According to DFT-r2SCAN, SrLaPd2 (Amm2) has an unscreened Drude plasma frequency ħω_p of 3.95 eV, a lowest of the three principal unscreened plasma energies of 3.40 eV, a lowest-energy plasmon of 9.93 eV, a solar energy absorption of an opaque layer of 50 %, a visible light transmittance of a 10 nm film of 37 % and a spectral extent of optical hyperbolicity of 0.00 eV.